First-principles data

* ordered Sc₀.₆Al₀.₂In₀.₂N (Cm, No. 8), neutral Sc vacancy (site 3 of 3), 30-atom supercell: DFT-PBEsol net spin magnetization integrated over the cell 0.935 Bohr magnetons, largest local spin magnetic moment μ_spin 0.051 Bohr magnetons